Calculations on MoSi (Pnma, orthorhombic) with rMS-RPBEl (remark: doubtful: it includes the strain energy of another functional's geometry) yield a formation energy per atom of -0.2 eV atom⁻¹.
With vdW-DF2, we obtain for Hg2SnGeP4 (I-4, tetragonal) (remark: doubtful: it includes the strain energy of another functional's geometry) a formation energy per atom of 0.2 eV atom⁻¹.
Calculations on Nb2NiPt (Pmm2) (3 + 3 superlattice) with DFT-PBEsol yield a formation energy per atom of -0.4 eV atom⁻¹.
With DFT-r2SCAN, we obtain for ordered Fe2In0.5Ga0.5 (P-3m1, trigonal) ((1,1) superlattice) a formation energy per atom of 0.0 eV atom⁻¹.
Calculations on V6RhGa (Pm-3) with PET-OMat-S (machine-learned potential) yield a formation energy per atom of -0.3 eV atom⁻¹.
With BEEF-vdW, we obtain for sodium niobium oxide (NaNbO3) (Pm-3m, cubic) (remark: doubtful: it includes the strain energy of another functional's geometry) a formation energy per atom of -2.5 eV atom⁻¹. When NaNbO3 (rhombic, Pbcm) is measured, the formation enthalpy is -1325 kJ/mol (298 K).
With r2SCAN+D3(BJ), we obtain for Ac2H2ClFI2 (R3m, rhombohedral) ((2,2) superlattice) a formation energy per atom of -2.2 eV atom⁻¹.
Calculations on Ag2AuIn (P3m1, trigonal) with TPSS yield a formation energy per atom of 0.0 eV atom⁻¹.
With optPBE-vdW, we obtain for Cu4TiGeSe6 (Cm, monoclinic) (remark: doubtful: it includes the strain energy of another functional's geometry) a formation energy per atom of -0.4 eV atom⁻¹.
With PET-OMAD-S (machine-learned potential), we obtain for SrCaAg2AsP (P3m1) (1 + 1 superlattice) a formation energy per atom of -0.8 eV atom⁻¹.
With DFT-r2SCAN, we obtain for ZrTiAl6 (P4/nmm) (2 + 2 superlattice) a formation energy per atom of -0.5 eV atom⁻¹.
With DFT-PBEsol, we obtain for molybdenum phosphide (MoP) (Pnma, orthorhombic) a formation energy per atom of -0.7 eV atom⁻¹.
Calculations on bismuth niobate (BiNbO4) (Cmc21, orthorhombic) with DFT-PBEsol yield a formation energy per atom of -2.2 eV atom⁻¹.
Calculations on Bi2TaVO8 (P2/c, monoclinic) ((2,2) superlattice) with DFT-r2SCAN yield a formation energy per atom of -2.2 eV atom⁻¹.
Calculations on Ni2ZnHgGa2 (Pmmm, orthorhombic) ((1,1) superlattice) with r2SCAN+rVV10 (remark: doubtful: it includes the strain energy of another functional's geometry) yield a formation energy per atom of -0.1 eV atom⁻¹.
With OFR2, we obtain for VW3 (Immm, orthorhombic) (remark: doubtful: it includes the strain energy of another functional's geometry) a formation energy per atom of -0.1 eV atom⁻¹.
Calculations on Y2FeAg (P4/mmm, tetragonal) with PET-OMat-S (machine-learned potential) yield a formation energy per atom of -0.1 eV atom⁻¹.
With PET-OMAD-S (machine-learned potential), we obtain for Zr6CN (P312, trigonal) a formation energy per atom of -0.8 eV atom⁻¹.
With DFT-PBEsol, we obtain for RuBC (Pmm2, orthorhombic) ((1,1) superlattice) a formation energy per atom of 0.4 eV atom⁻¹.
With SevenNet-0 (machine-learned potential), we obtain for Ba2NiPtRu2Ge4 (P-4m2, tetragonal) ((2,2) superlattice) (remark: doubtful: it relaxed to a cell whose proportions differ from the given one's by over 8%) a formation energy per atom of -0.6 eV atom⁻¹.
Calculations on BaSrZr2As4 (P-6m2, hexagonal) ((1,1) superlattice) with DFT-PBEsol yield a formation energy per atom of -1.1 eV atom⁻¹.
Calculations on Au2Zn3Cu3 (Pmmm, orthorhombic) ((1,1) superlattice) with PBEsol+D3(BJ) (remark: doubtful: it includes the strain energy of another functional's geometry) yield a formation energy per atom of -0.1 eV atom⁻¹.
With DFT-PBEsol, we obtain for SrY2S4 (P2/m, monoclinic) a formation energy per atom of -2.1 eV atom⁻¹.
With PET-OMat-S (machine-learned potential), we obtain for MgPd3 (Pmmn, orthorhombic) a formation energy per atom of -0.5 eV atom⁻¹.
Calculations on HP3-silicon disulfide with DFT-r2SCAN yield a formation energy per atom of -0.8 eV atom⁻¹. As measured, SiS2 (Ibam) has a formation enthalpy of -250.6 kJ/mol (298 K).
Calculations on La2Co2NiPt (Pmma, orthorhombic) ((1,1) superlattice) with PET-OMat-S (machine-learned potential) yield a formation energy per atom of -0.4 eV atom⁻¹.
Calculations on IrSn2 (Fm-3m, cubic) with DFT-PBEsol yield a formation energy per atom of -0.3 eV atom⁻¹.
Calculations on ZrTiGe (P4/nmm) with rSCAN (remark: doubtful: it includes the strain energy of another functional's geometry) yield a formation energy per atom of -0.8 eV atom⁻¹.
With PET-OMat-S (machine-learned potential), we obtain for LuNi2Sb (P63/mmc, hexagonal) a formation energy per atom of -0.6 eV atom⁻¹.
Calculations on ordered Hf1.5Ti1.5Al (Pmm2, orthorhombic) ((1,1) superlattice) with rSCAN (remark: doubtful: it includes the strain energy of another functional's geometry) yield a formation energy per atom of -0.2 eV atom⁻¹.
Calculations on NaCuMnSe2 (P3m1, trigonal) with DFT (LDA) (remark: doubtful: it includes the strain energy of another functional's geometry) yield a formation energy per atom of -0.4 eV atom⁻¹.
With DFT (LDA), we obtain for MgCdHg2Se4 (Pmm2, orthorhombic) (remark: doubtful: it includes the strain energy of another functional's geometry) a formation energy per atom of -0.5 eV atom⁻¹.